Calculated properties

## metathesis reaction TaHI$_4$ + AlH$_3$ → TaH$_2$I$_3$ + AlH$_2$I in the gas phase
transition-state theory with Eckart tunneling on PBE0-D3(BJ)//ωB97X-D3(BJ) results
remark: not checked against measurements; in ωB97M-V at 300 °C it's limited by collisions, so only an upper bound; overstated, as the saddle lies below the reactants
log10 of the rate constant in cm³ molecule⁻¹ s⁻¹ (100 °C, high-pressure limit): -9.4
log10 of the rate constant in cm³ molecule⁻¹ s⁻¹ (200 °C, high-pressure limit): -9.3
log10 of the rate constant in cm³ molecule⁻¹ s⁻¹ (300 °C, high-pressure limit): -9.3
log10 of the rate constant in cm³ molecule⁻¹ s⁻¹ (400 °C, high-pressure limit): -9.3

## polar orthorhombic hafnia [Pca2$_1$, No. 29], (Zr$_{Hf}$ + Zr$_{Hf}$) complex, charge -1, spin 1/2, about C1 symmetry, nucleus: Hf with 7 O at 2.06 to 2.23 Å, 3.51 Å from the atom with the most spin
PBEsol on HSE06 geometries results
remark: the electron may be partly the host's own
net spin on the atom (in its Voronoi cell): 0.019 electrons

## melt-quenched amorphous InGaZnO$_4$ (quench rate 3 K/ps), Ga atom (with a share of the trapped electrons; neighbours O at 1.94, 1.98, 2.07 and 2.25 Å; nearest metal Zn at 2.53 Å; 1.91 Å from the defect) at an O vacancy holding one H (charge -1; as H on metal; the missing O was bonded to 1 In, 1 Ga and 2 Zn; nearest metals Zn at 1.3 Å, Ga at 1.9 Å, Zn at 1.9 Å, In at 2.6 Å and Ga at 3.2 Å)
DFT-r2SCAN results
remark: a learned potential made the glass; it may ionize in a larger cell; metals trap two of the electrons, and in HSE06 such forms are almost never as stable as charge +1
gain of s electrons in the atom's sphere (relative to the same atom without the defect): 0.15

## HZO [Pc, No. 7], Rh$_{Hf}$, net magnetization 1 μB (q = -4), 0 μB (q = -5), metastable geometry for q = -4
DFT-HSE06 results
remark: it has rearranged away from the named sites; one charge is never the lowest (negative U); such values missed their lab check
relaxation energy (charge -4, from the geometry of charge -5): 1.13 eV
Huang Rhys factor (charge -4, from the geometry of charge -5): 36
effective phonon energy (charge -4, along the -4/-5 configuration coordinate): 26 meV
relaxation energy (charge -5, from the geometry of charge -4): 1.26 eV
Huang Rhys factor (charge -5, from the geometry of charge -4): 38
effective phonon energy (charge -5, along the -4/-5 configuration coordinate): 28 meV

## Re [P63/mmc], free-standing 0.22 nm thick (0001) film, 1 atomic layer, 300 K, current along [1-100]
RPBE on rescaled r2SCAN geometries results
remark: not checked against measurements; the relaxation wasn't fully converged
ballistic conductance per width (Fermi level shifted by -0.2 eV): 9.23 G₀/nm
ballistic conductance per width (Fermi level shifted by -0.1 eV): 9.20 G₀/nm
ballistic conductance per width (Fermi level shifted by +0.1 eV): 9.40 G₀/nm
ballistic conductance per width (Fermi level shifted by +0.2 eV): 9.46 G₀/nm

## OsAl [Pm-3m], Pd migration by the vacancy mechanism, on Os's site, paired with a vacancy of Os
PBEsol on r2SCAN geometries results
remark: not checked against measurements
solute-vacancy binding energy (positive if they attract): 0.20 eV

## α-aluminum oxide [R-3c, No. 167], (Y$_{Al}$ + V$_{O}$) complex, net magnetization 0 μB (q = +2), 1 μB (q = +1), metastable geometry for q = +2
DFT-r2SCAN results
remark: such values missed their lab check
relaxation energy (charge +2, from the geometry of charge +1): 1.35 eV
Huang Rhys factor (charge +2, from the geometry of charge +1): 21
effective phonon energy (charge +2, along the +2/+1 configuration coordinate): 54 meV
relaxation energy (charge +1, from the geometry of charge +2): 1.36 eV
Huang Rhys factor (charge +1, from the geometry of charge +2): 21
effective phonon energy (charge +1, along the +2/+1 configuration coordinate): 56 meV

## indium(III) phosphide [F-43m, No. 216], Si substituting for P at the P-core 60° perfect dislocation, Burgers vector 1/2⟨110⟩, line along ⟨110⟩, glide plane (111), core structure: glide set, with a 5/7 ring and a single period, one defect per 16.7 Å of line
DFT-r2SCAN results
distance from Si to its nearest atom (at the core, charge +1): 2.22 Å
Löwdin charge of Si (at the core, charge +1): 0.06 e
distance of its best site from the core's centre (charge +1): 1.0 Å
excess Voronoi volume of its best site in the clean core (charge +1): 1.0 %

## a-TiSi$_2$O$_6$, one Xe atom, at rest in the lowest-energy site of one cell, centered 3.24 Å from the nearest atom of the pristine glass, shortest contact Xe–O 3.39 Å
r2SCAN+rVV10 results
remark: a learned potential made the glass; bonds of the glass change
Bader charge of Xe: 0.04 e
largest displacement of an atom of the glass: 0.72 Å
strain energy of the glass: 0.04 eV

## the reaction CH3CHCH2* → CH2CHCH2* + H* on Ir(211) precovered with 7.3 CO per nm², 1.09 nm² cell
optB88-vdW//rev-vdW-DF2 results
remark: the same calculation in rev-vdW-DF2 missed its lab check on clean surfaces' barriers; the layer rearranges into a higher form than its reference, and a lower one may exist; the layer has a lower arrangement that the search missed; the barrier may be too high, as the path starts above the reactants' lowest state
activation barrier from the adsorbed reactant: 0.52 eV

## a 3-atom Ta cluster on bare rutile TiO2(110), lowest form found, unreacted with the surface
DFT-PBEsol results
remark: the same calculation in r2SCAN+rVV10 missed its lab check; rests on an intact structure that is metastable against reacting with the surface; depends on the slab's thickness
energy per atom relative to the bulk metal: 2.00 eV
binding energy per atom against free atoms (positive if bound): 6.93 eV

## pristine Ru(0001) slab, band of the antisymmetric W-C stretch of C bonded to O and W (one mode per cell) at the reacting site after the step W(CO)6 → W(CO)5* + CO*, slab model with a cell area of 1.0 nm²
rev-vdW-DF2 results
remark: such values missed their lab check in r2SCAN+rVV10; the product may have lower forms
harmonic wavenumber: 408 cm-1

## monolayer MoS$_2$ capped with amorphous HfO$_2$, Mo atom (bonded to 5 S at 2.36 to 2.40 Å and 1 Cl at 2.81 Å; bonded to the added Cl; 3.0 Å into the monolayer MoS2 from the other interface) at Cl on S's site with added H (charge 0; spin moment 2 μB; 0.5 Å into the monolayer MoS2 from the interface) in a stack
r2SCAN ΔSCF on HSE06+D3(BJ) geometries results
remark: atoms' shifts narrowly missed their lab check; one small model of the interface; the mean of any spin-split line
core-level Mo 3d binding-energy shift (relative to the same atom without the defect): -0.73 eV

## wurtzite AlN [P63mc], Ti on Al's site next to Y on Al's site, charge 0, spin 1/2, about Cs symmetry, nucleus: Ti with 4 N at 1.96 to 2.05 Å, part of the defect and with the most spin
r2SCAN on HSE06 geometries results
remark: not checked against measurements
quadrupole coupling eQVzz/h of ⁴⁷Ti: -23.9 MHz

## one sodium atom on free-standing monolayer 1H-MoSe$_2$ with a vacancy of one molybdenum and all its six selenium neighbours
RPBE on r2SCAN+rVV10 geometries results
remark: not checked against measurements; the empty opening is metastable; leaving the opening costs more
barrier to pass through the sheet from where it lands: 0.43 eV
barrier to pass through the sheet from its deepest site: 0.38 eV

## oxidation of the Si-Si linkage in Si(SiH$_3$)(OH)$_2$-SiH$_3$ (a molecular model of silicon) in aqueous media with Cl$_2$ as the oxidant, single-step oxidation in 1 M etchant, 3 extra water molecules treated explicitly
PBE0-D3(BJ)/SMD//B3LYP-D4 results
remark: this method missed its lab check
Gibbs energy of the reactant complex relative to the separated reactants (25 °C): 11.4 kJ/mol
Gibbs energy of the transition state relative to the separated reactants (2 Si-Cl bonds form, Si-Si breaks and Cl-Cl breaks, 25 °C): 48.0 kJ/mol
Gibbs energy of the product complex relative to the separated reactants (25 °C): -395.3 kJ/mol

## β-Si$_3$N$_4$(0001) with surface densities of 6.0 nm⁻² for NH$_2$ and 6.0 nm⁻² for NH, band of the symmetric N-H stretch of weakly hydrogen-bonded NH2 bonded to Hf and Si (one mode per cell) at the reacting site after the step N-H* + Hf(NMe2)4 → N-Hf(NMe2)3* + HNMe2, slab model with a cell area of 1.5 nm²
DFT-PBEsol results
remark: the product may have lower forms
mean length of the stretching bonds: 1.028 Å

## otherwise H-terminated Si(001)-2×1, band of the bend of GeH bonded to Cl and two Si (the higher in wavenumber of 2 such; one mode per cell) at the reacting site before the step Cl* + H* → HCl(g) (with one atom from each of two neighbouring top atoms that aren't dimerised (GeH-Cl and GeH-H); each site atom also has an outer H), slab model with a cell area of 2.4 nm²
r2SCAN+rVV10 results
remark: not checked against measurements
infrared intensity (per cell, field normal to the surface): 9.0 km/mol

## the reaction Cu(P(CH3)3)(Cp)* → Cu(Cp)* + P(CH3)3* on Al-terminated θ-CuAl2(001) precovered with 15.9 Al per nm², 1.83 nm² cell
harmonic transition-state theory on r2SCAN+rVV10//rev-vdW-DF2 results
remark: the same calculation in rev-vdW-DF2 missed its lab check on clean surfaces' barriers; may be too fast, as any rise to the separated fragments isn't counted
log10 of the reaction probability per collision from the gas (300 °C): 0.0

## bilayer GaSe-structure Ga$_2$SSe in AbbA BaaB stacking with Se faces meeting at the interface (S-Ga-Ga-Se below, Se-Ga-Ga-S above), registry given bottom first, anions in caps
DFT (LDA) results
remark: not checked against measurements
valence band maximum relative to the vacuum above: -5.947 eV
conduction band minimum relative to the vacuum above: -4.163 eV

## *MoOCl$_3$ → *MoCl$_3$ + *O on Mo(110) predosed with aluminum to 14.3 atoms nm⁻², periodic surface cell of 1.12 square nanometres
r2SCAN+rVV10//rev-vdW-DF2 results
remark: the same calculation in rev-vdW-DF2 missed its lab check on clean surfaces' barriers; further bonds break past the saddle
energy of the transition state relative to the gas-phase reactant: -3.63 eV
energy of the transition state less that on the clean surface, both relative to the gas: 1.57 eV

## diffusion of the pair of substitutional S and a vacancy on Si sites along the coincidence interface of Si-terminated CoSi2(111) with Si-terminated 3C-SiC(111), lattices matched 9:13 by surface cells, in-plane rotation 13.9°, SiC lattice strained to fit by 1.5% and 1.5%
DFT-r2SCAN results
remark: this method missed its lab check; an idealized interface
segregation energy from the same defect in bulk CoSi2 (negative if bound): -1.64 eV

## amorphous In-Ga mixed oxide with a molar In-to-Ga ratio of 1:5, In atom (bonded to 5 O at 2.07 to 2.16 Å), defect-free, melt-quenched sample 8
DFT-r2SCAN results
remark: such values missed their lab check, which had only other elements; a learned potential made the glass
quadrupole coupling C_Q of ¹¹⁵In: 202 MHz
field-gradient asymmetry η: 0.57

## amorphous In-Ga-Zn oxide (In:Ga:Zn = 1:4:1), 48 Ga atoms, defect-free, quenched sample 7
HSE06 on r2SCAN geometries results
remark: such values missed their lab check; a learned potential made the glass
mean size of the quadrupole coupling C_Q of ⁷¹Ga (over all): 18.0 MHz
mean size of the quadrupole coupling C_Q of ⁷¹Ga (over the 27 bonded to 4 O): 18.9 MHz
mean size of the quadrupole coupling C_Q of ⁷¹Ga (over the 18 bonded to 5 O): 17.3 MHz
mean size of the quadrupole coupling C_Q of ⁷¹Ga (over the 3 bonded to 6 O): 13.5 MHz